Calculations on *CH3CH2OH → *CH3CH2O + *H on CH2CHCHCH2*-precovered Ru(0001), 2.0 CH2CHCHCH2* nm⁻² (1.02 nm² cell) with r2SCAN+rVV10//rev-vdW-DF2 (remark: the same calculation in rev-vdW-DF2 missed its lab check on clean surfaces' barriers; any barrier to entering the layer is left out) yield an energy of the activated complex relative to the reactant in the gas phase of -0.17 eV.
With r2SCAN+rVV10, we obtain for the Al(111)/wz-Al0.67Sc0.33N(0001)/Al(111) heterostructure under short-circuit conditions (8 cation planes thick, ordered alloy with zigzag chains of the rarer cation, fcc Al strained to fit the film, abrupt single-domain model, polarized from bottom to top, with one N vacancy in the layer of cation plane 4 from the bottom, one per 55 Å², neutral cell, planes counted from the interface that the polarization points away from) (remark: not checked against measurements; an electrode reconstructed) a Bader charge averaged over the cations in cation plane 1 of 2.21 e, a Bader charge averaged over the cations in cation plane 2 of 2.23 e, a Bader charge averaged over the cations in cation plane 3 of 2.17 e, a Bader charge averaged over the cations in cation plane 4 of 2.02 e, a Bader charge averaged over the cations in cation plane 5 of 2.23 e and a Bader charge averaged over the cations in cation plane 6 of 2.22 e.
With PBEsol ΔSCF on r2SCAN geometries, we obtain for the (V_B + Si_B) complex in h-boron nitride (at the measured lattice, charge 0, atom: N with 2 N at 1.40 to 1.46 Å and 1 Si at 1.85 Å, part of the defect) (remark: such values missed their lab check) a N 1s core-level shift relative to the perfect crystal of 1.90 eV.
With PBEsol on r2SCAN geometries, we obtain for a single Ti atom inserted into an organosilicate glass network (SiCOH) with a 2:3 ratio of methyl groups to Si atoms (charge +1, mean over cells) (remark: not checked against measurements; the glass is a bond-switching model; an electronic state is unsure; a lower path may be missing) an overall barrier to travel 10 Å from the most stable position of 2.45 eV.
Calculations on the (S_P + O_P) complex in zinc-blende gallium phosphide in F-43m (charge +1, spin 1/2, about Cs symmetry, nucleus: S with 4 Ga at 2.42 to 2.46 Å, part of the defect, 2.46 Å from the atom with the most spin) with HSE06 (remark: this charge is never the stable one) yield an e²Qq/h of ³³S of 2.12 MHz, an electric field gradient asymmetry parameter of 0.52, a spin density integrated over the atom's Voronoi cell of 0.058 electrons, a Ns↑ − Ns↓ in the atom's PAW sphere of 0.005 electrons, an atomic p spin population ρp (PAW sphere) of 0.024 electrons and a d-orbital spin population in the atom's PAW sphere of 0.003 electrons.
Calculations on the etch step (*Si)(*SiF)SiF2 + H2O(g) → (*Si)SiF2(OH) + *SiHF (H2O breaking the Si-Si chain bond; once the site has reacted with 1 F2) on Si(110), with one F on each top Si atom (1.25 nm² cell) with r2SCAN+rVV10 (remark: not checked against measurements) yield an energy of adsorption before reaction (negative = favourable) of -0.53 eV, an energy of the product state with respect to the non-interacting reactants of -0.91 eV and a reaction energy from separated reactants to product at the most favorable site found of -0.99 eV.
With PBEsol on HSE06 geometries, we obtain for interstitial Ir in monoclinic HfO2 in P21/c (charge 0, spin 1/2, about C1 symmetry, nucleus: Hf with 7 O at 2.09 to 2.27 Å and 1 Ir at 2.55 Å, 2.55 Å from the atom with the most spin) (remark: hardly checked against measurements for such a metal; this charge is never the stable one; the isotropic part lacks core polarization) a ¹⁷⁷Hf isotropic hyperfine parameter a_iso of 21.6 MHz and a ¹⁷⁷Hf anisotropic hyperfine parameter b (A∥ = a + 2b) of 4.93 MHz.
With PBEsol ΔSCF on r2SCAN geometries, we obtain for the (In_Ga + Ca_Ga) complex in beta-gallium oxide in C2/m (charge -1, on the Ga site with 6 O at 1.94 to 2.07 Å, atom: In with 6 O at 2.08 to 2.22 Å, part of the defect) (remark: such values missed their lab check, which had only other elements) an In 3d binding energy minus that of indium substituting for gallium in charge state 0 of -0.40 eV.
With r2SCAN+rVV10, we obtain for the band of the Ga-C stretch of CH3 bonded to Ga (one mode per cell) at the reacting site after the step GaMe3 → GaMe2* + Me* on clean Mo(110) surface (1.1 nm² cell) (remark: the product may have lower forms) an average bond length for the stretching mode of 1.973 angstrom and a Cartesian interatomic force constant along the bond of 10.3 eV/Å².
Calculations on a Si dangling bond (backed by three Si) with added S near the interface of SiO2 on Si0.75Ge0.25(001) strained to Si (0.8 Å into the Si0.75Ge0.25 from interface 2) with HSE06 (remark: one site in one model; one charge is only metastable; a lower structure may be missing; the passivant also bonds to other atoms; the defect moves or rebonds away from this site; a nearby site is lower; its depth differs with its charge; this method missed its lab check) yield an energy of the 0/-1 transition level relative to the valence-band edge of Si0.75Ge0.25 of 1.26 eV.
With r2SCAN, we obtain for Co on Hf's site in HfSiO4 in I41/amd (in its lowest form at each charge) (remark: not checked against measurements) an Ω_rel for q = -2 with EF at the valence-band maximum of 2.8 Å³ and a relaxation volume (charge state -2, electron reservoir at the CBM) of -5.1 Å³.
Calculations on thermal ALD of Ir on Ir(111) from Ir(Me-amd)(CO)2, then chd (doses: 10 Pa for 2 s then 100 Pa for 10 s, with 5 s purges, Me-amd: N,N'-dimethylacetamidinate, chd: 1,3-cyclohexadiene) with a mean-field microkinetic model on optB88-vdW//rev-vdW-DF2 (worse than guessing on published processes) (remark: this model missed its lab check; the model has no sink for the precursor's carbon, so any that stays limits growth; unlimited, CVD-like growth from an endless supply of gas, with solid C favoured; not yet steady) yield a net Ir gain per ALD cycle at a substrate temperature of 300 °C of 1.2 atoms/nm² and a net Ir gain per ALD cycle at a substrate temperature of 400 °C of 4.7 atoms/nm².
With HSE06, we obtain for the (O_i + O_i) complex in monoclinic IGZO (InGaZnO4) in P2/m (with its cations ordered, net spin 0 μB at charge +2 and 1 μB at charge +1, in a metastable form at charge +2) (remark: a lower electronic state was found; one charge is never the lowest (negative U); the pair isn't bound at some charges; such values missed their lab check) a relaxation energy in charge state +2, from the equilibrium geometry of charge state +1 of 1.26 eV.
With HSE06, we obtain for the (La_Zr + Cl_O) complex in monoclinic zirconia in P21/c (charge +1, spin 1/2, on the O site with 3 Zr at a mean 2.09 Å, about C1 symmetry, nucleus: Cl with 2 O at 2.35 to 2.68 Å, 3 Zr at 2.49 to 2.97 Å and 1 La at 2.84 Å, part of the defect, 2.35 Å from the atom with the most spin) (remark: this charge is never the stable one; the sign means little, as η is near 1) a ³⁵Cl NQCC of -20.4 MHz and an electric field gradient asymmetry parameter of 0.94.
With r2SCAN on r2SCAN+rVV10 geometries, we obtain for a Si atom (in C5H14NSi; bonded to N and 3 C) of reacted SiMe3(NMe2) (split into C5H14NSi (on Ti) and H (on Ti)) on clean Ti(0001) surface (coverage 0.84 per nm²) (remark: other products may be lower) a ground-state q_Bader(Si) of 2.84 e, a QTAIM charge of Si in the presence of the core hole, including the hole's charge of 2.07 e and a screening electrons gained by the adsorbate with the core hole (Bader count, which overstates charge transfer) of 0.44.
Calculations on vacancy-mediated Mo diffusion in tetragonal niobium trialuminide (NbAl3) in I4/mmm (starting from Mo on Al's site and a vacancy of Al, whose lowest pair has Mo moved to Nb's site) with r2SCAN yield a net atomic charge of Mo from Bader analysis, lowest-energy state of -1.66 e, a μ(Mo) in the lowest-energy state of 0 μB, a relaxation volume in the lowest-energy state of -1.7 Å³, a shortest Mo–Al interatomic distance in the most stable configuration of 2.62 angstrom and a shortest Mo–Nb interatomic distance in the most stable configuration of 2.73 angstrom.
With binary-encounter-Bethe (BEB) theory on Hartree-Fock orbitals with an ωB97M-V threshold, we obtain for gaseous RhCp(vtms) (name: (cyclopentadienyl)(vinyltrimethylsilane)rhodium) (remark: not checked against measurements) a total electron-impact ionization cross section at the peak of 33.2 Å² and an electron kinetic energy at the ionisation cross-section peak (E_peak) of 74 eV.
With HSE06-D3(BJ)//r2SCAN+rVV10, we obtain for the reaction O-H* + Si3H8 → O-SiH2(SiH3)* + SiH4 (first ligand exchange) on (101) surface of α-cristobalite SiO2 with 4.9 Q³ silanols per nm² (1.63 nm² cell) an E_LUMO of the reacted slab vs. vacuum (any gas-phase product removed) of -1.31 eV.
Calculations on the third intermediate in the aqueous cleavage of the Si-Si bond of SiH(NH2)2-SiH3 (a cluster model of silicon-rich nitride) by water (3 further explicit waters, in pure water, associative path; at this point: adduct) with B3LYP-D4/C-PCM yield a Si–Si distance to the leaving group of 2.448 angstrom.
Calculations on the (V_Ga + As_Ga) complex in zinc-blende gallium arsenide (net spin 2 μB at charge +1 and 1 μB at charge 0) with HISS (remark: the same atoms are lower as another defect; the spin is unsure; such barriers missed their lab check, and real ones can be far lower) yield an Eb (Marcus), electron capture, q = +1 of 1.49 eV and a ΔEb for h⁺ capture (Marcus), initial charge state 0 of 0.00 eV.
Calculations on the point defect Ta_Al in wurtzite aluminum nitride in P63mc (charge +1, spin 1/2, about Cs symmetry, nucleus: N with 3 Al at 1.89 to 1.90 Å and 1 Ta at 2.03 Å, 2.03 Å from the atom with the most spin) with HSE06 yield an isotropic ¹⁴N hfcc of -1.43 MHz, a nitrogen-14 anisotropic hyperfine parameter (A∥ − a)/2 of 2.74 MHz, an e²Qq/h (¹⁴N) of 0.55 MHz, an electric field gradient asymmetry parameter of 0.54, a spin density integrated over the atom's Voronoi cell of 0.062 electrons and an atomic p spin population ρp (PAW sphere) of 0.016 electrons.
With HSE06, we obtain for the (Sb_Sn + Al_Sn) complex in rutile tin dioxide in P42/mnm (charge +1, spin 1/2, about C1 symmetry, nucleus: Sn with 6 O at 2.06 to 2.10 Å, 4.85 Å from the atom with the most spin) (remark: the isotropic part lacks core polarization) a ¹¹⁹Sn isotropic hyperfine parameter of 14.1 MHz and an A_dip(¹¹⁹Sn) (A∥ = A_iso + 2A_dip) of -0.72 MHz.
With HISS + transition-state theory with r2SCAN prefactors, we obtain for interstitial H in a non-crystalline In-Sn-Zn mixed oxide (In:Sn:Zn = 4:1:1 by moles of metal) (150-atom sample no. 4) (remark: a learned potential made the glass; the activation energy is too high, to judge by measurements on In-Ga-Zn oxides) a log₁₀ Dq (cm² s⁻¹), q = +1, at 100 °C of -17.6, a log₁₀ Dq (cm² s⁻¹), q = +1, at 200 °C of -14.2, a log₁₀ Dq (cm² s⁻¹), q = +1, at 300 °C of -12.0 and a log₁₀ Dq (cm² s⁻¹), q = +1, at 400 °C of -10.5.
Calculations on the (O_N + Al_Si) complex in beta-silicon nitride in P63/m (on the N site with 3 Si neighbours at a mean 1.73 Å, net spin 1 μB at charge -1 and 0 μB at charge -2) with r2SCAN + one-dimensional multiphonon theory with HSE06 coupling (remark: one charge is never the lowest (negative U); the pair isn't bound at some charges; such values missed their lab check badly, and real capture can be far faster) yield a direct NMP electron capture cross section, 300 K, charge state -1 of 1.4e-18 cm².